First-principles data

Calculations on the etch step (*O)2TiF2 + HF(g) → (*O)TiF3 + *OH (HF breaking the Ti-O back bond; once the site has reacted with 1 HF; Ti in place of the reacting Si atom; the site also has a dative bond to *OH) on α-cristobalite SiO₂(101) surface with 4.9 single silanols/nm² (supercell cross-section 1.63 nm²) with transition-state theory on HSE06-D3(BJ)//r2SCAN+rVV10 (remark: r2SCAN+rVV10 missed its lab check on barriers) yield a log10(r/s⁻¹) for barrier crossing per vacant site from the gas at 1 Torr and 250 °C of 2.7, a log10(r/s⁻¹) for barrier crossing per vacant site from the gas at 1 Torr and 600 °C of 2.6, a log10 of the rate constant in s⁻¹ for passage from the adsorbed state through the TS at 25 °C of 2.7, a log10 of the rate constant in s⁻¹ for passage from the adsorbed state through the TS at 250 °C of 7.0 and a log10 of the rate constant in s⁻¹ for passage from the adsorbed state through the TS at 600 °C of 9.2.

Calculations on the reaction SiCl2(g) + H* → SiHCl2* (insertion in a surface bond) at a surface Si atom on strained Si(001)-2x1:H (−1.5% in-plane, negative for compression) (periodic surface cell, 2.29 nm²) with transition-state theory on RPBE//r2SCAN+rVV10 (remark: not checked against measurements) yield a log10(rate/s⁻¹) per free site from the gas at 1 Torr, 400 °C of -4.9, a log10(rate/s⁻¹) per free site from the gas at 1 Torr, 600 °C of -3.4, a log10(rate/s⁻¹) per free site from the gas at 1 Torr, 800 °C of -2.4 and a log10(rate/s⁻¹) per free site from the gas at 1 Torr, 1000 °C of -1.7.

Calculations on the etch step (*Ge)2(*SiH)Ge(OH) + H2O(g) → (*Ge)2Ge(OH)2 + *SiH2 (H2O breaking the Ge-Si dimer bond) on Si₀.₅Ge₀.₅(100) 2×1 with a single H bonded to each dimer atom (1.22 nm^2 surface supercell) with transition-state theory on HSE06-D3(BJ)//r2SCAN+rVV10 (remark: r2SCAN+rVV10 missed its lab check on barriers; one random arrangement of the alloy) yield a log10(rate/s⁻¹) per free site, from the gas at 1 Torr and 25 °C of -14.8, a log10(rate/s⁻¹) per free site, from the gas at 1 Torr and 250 °C of -7.4, a log10(rate/s⁻¹) per free site, from the gas at 1 Torr and 600 °C of -3.4, a lg(k/s⁻¹) at 25 °C, reactant already adsorbed of -11.8, a lg(k/s⁻¹) at 250 °C, reactant already adsorbed of -1.5 and a lg(k/s⁻¹) at 600 °C, reactant already adsorbed of 3.9.

Calculations on the reaction SiHCl3(g) → SiHCl2* + Cl* (dissociative adsorption; SiHCl2 goes to the C atom and Cl to the Si atom) at the two atoms of one dimer (bare Si and bare C) on Si(001)-(2×1):H surface, apart from the reacting sites (periodic surface cell, 2.36 nm²) with transition-state theory on HSE06-D3(BJ)//r2SCAN+rVV10 (remark: r2SCAN+rVV10 missed its lab check on barriers) yield a log10(rate/s⁻¹) per free site from the gas at 1 Torr, 400 °C of 3.8, a log10(rate/s⁻¹) per free site from the gas at 1 Torr, 600 °C of 3.3, a log10(rate/s⁻¹) per free site from the gas at 1 Torr, 800 °C of 3.1, a log10(rate/s⁻¹) per free site from the gas at 1 Torr, 1000 °C of 2.9, a common logarithm of the rate constant in s⁻¹ for the adsorbed reactant to cross the barrier at 400 °C of 11.0 and a common logarithm of the rate constant in s⁻¹ for the adsorbed reactant to cross the barrier at 600 °C of 11.2.

Calculations on the reaction Si2H6(g) → SiH3* + SiH3* (dissociative adsorption; the two halves go to the two atoms of one dimer) at whichever two nearby dimer atoms give the lowest path (bare Ge and bare Ge) on clean Ge(001)-(2×1) surface, εxx = εyy = −1.5% (periodic surface cell, 2.48 nm²) with transition-state theory on rev-vdW-DF2//r2SCAN+rVV10 (remark: r2SCAN+rVV10 missed its lab check on barriers) yield a log10(rate/s⁻¹) per free site from the gas at 1 Torr, 300 °C of -3.2, a log10(rate/s⁻¹) per free site from the gas at 1 Torr, 400 °C of -2.5, a log10(rate/s⁻¹) per free site from the gas at 1 Torr, 500 °C of -1.8, a common logarithm of the rate constant in s⁻¹ for the adsorbed reactant to cross the barrier at 300 °C of 4.5, a common logarithm of the rate constant in s⁻¹ for the adsorbed reactant to cross the barrier at 400 °C of 5.7 and a common logarithm of the rate constant in s⁻¹ for the adsorbed reactant to cross the barrier at 500 °C of 6.6.